Simulation summary

Formula	System	Functional	Remark	Peak energy shift ΔE$_{peak}$ vs. the clean surface (proposed path, gas-referenced energies) [eV]
reaction Rh(C2H4)2(acac)* → Rh(C2H4)(acac)* + C2H4* on Rh(111) precovered with 10.2 Si per nm²	1.57 nm² cell, acac: acetylacetonate	RPBE//rev-vdW-DF2	no saddle was found on the path; the clean surface's value is doubtful; further bonds break past the saddle; it binds differently on the clean surface	-2.19